Computed values

When As substituting for one Si atom in the top layer of the Ni/Si-terminated NiSi(111) surface (c > a > b cell setting) is calculated with BEEF-vdW on rescaled rev-vdW-DF2 geometries (remark: the same calculation in rev-vdW-DF2 missed its lab check on pure metals), the substitution energy E<sub>sub</sub> with AsH<sub>3</sub> gas minus 3/2 H<sub>2</sub> as the As reservoir and solid Si as the Si reservoir is -1.29 eV and the solute segregation energy (zero at the corresponding site 4.9 Å deep, negative where this site is more stable) is -1.27 eV. We ran RPBE on rescaled rev-vdW-DF2 geometries on C in place of one Ru atom 0.3 Å below the Ru(10-11) surface (C relaxes off the site) (remark: the same calculation in rev-vdW-DF2 missed its lab check on pure metals) and found that its substitution energy of C for Ru (C referenced to gas-phase CH<sub>4</sub> minus 2 H<sub>2</sub>, Ru to solid Ru) is 2.54 eV and its solute segregation energy (zero at the corresponding site 4.4 Å deep, negative where this site is more stable) is -2.11 eV. When the N_Ti point defect 1.3 Å beneath the Al-terminated (110) surface of γ-TiAl (orientation in four-atom-cell notation, N does not stay on the site upon relaxation) is calculated with r²SCAN+rVV10 on rescaled rev-vdW-DF2 geometries (remark: the same calculation in rev-vdW-DF2 missed its lab check on pure metals; the slab may have a lower magnetic state), the substitution energy E<sub>sub</sub> with NH<sub>3</sub> gas minus 3/2 H<sub>2</sub> as the N reservoir and solid Ti as the Ti reservoir is 0.87 eV and the solute segregation energy (zero at the corresponding site 4.2 Å deep, negative where this site is more stable) is 0.28 eV. We ran RPBE on rescaled rev-vdW-DF2 geometries on stepped Ir(211) with one Ir atom at a depth of 0.7 Å replaced by Cu (remark: the same calculation in rev-vdW-DF2 missed its lab check on pure metals) and found that its substitutional formation energy E<sub>form</sub> (Cu supplied by solid copper, Ir removed to solid iridium) is 0.03 eV and its solute segregation energy (zero at the corresponding site 4.6 Å deep, negative where this site is more stable) is -0.51 eV. When In in place of one Si atom in the top plane of the Si-terminated NiSi2(111) surface is calculated with r²SCAN+rVV10 on rescaled rev-vdW-DF2 geometries (remark: the same calculation in rev-vdW-DF2 missed its lab check on pure metals), the substitution energy E<sub>sub</sub> with InH<sub>3</sub> gas minus 3/2 H<sub>2</sub> as the In reservoir and solid Si as the Si reservoir is -2.15 eV and the solute segregation energy (zero at the corresponding site 4.6 Å deep, negative where this site is more stable) is -1.00 eV. When substitutional In on one Si site 0.6 Å below the Si-terminated C54-TiSi<sub>2</sub>(111) surface (axis convention a < b < c) is calculated with rev-vdW-DF2 (remark: this method missed its lab check on pure metals; the clean surface is partly reconstructed), the substitution energy E<sub>sub</sub> with InH<sub>3</sub> gas minus 3/2 H<sub>2</sub> as the In reservoir and solid Si as the Si reservoir is -1.68 eV and the solute segregation energy (zero at the corresponding site 4.4 Å deep, negative where this site is more stable) is -1.23 eV. When the C_Ti defect 2.2 Å below the Ti(0001) surface is calculated with r²SCAN+rVV10 on rescaled rev-vdW-DF2 geometries (remark: the same calculation in rev-vdW-DF2 missed its lab check on pure metals; magnetic, but relaxed without spin; a whole plane shifted sideways, so it may depend on the slab's size; metastable, as a structure with a displaced host atom lies over 1 eV lower), the substitution energy of C for Ti (C referenced to gas-phase CH<sub>4</sub> minus 2 H<sub>2</sub>, Ti to solid Ti) is 1.96 eV. We ran rev-vdW-DF2 on Al-terminated Al<sub>3</sub>Ti(110) with one Al atom in the surface plane replaced by Ta (remark: this method missed its lab check on pure metals) and found that its substitutional formation energy E<sub>form</sub> (Ta supplied by solid tantalum, Al removed to solid aluminum) is 2.11 eV and its solute segregation energy (zero at the corresponding site 5.4 Å deep, negative where this site is more stable) is 0.82 eV.